Simulation summary

[PBEsol] ZnGaN2 (zinc gallium nitride) (P-4m2) (remark: doubtful: the cell and its end members may not have kept one structure): energy of mixing from ZnN and GaN in the F-43m structure = 13.50 meV/atom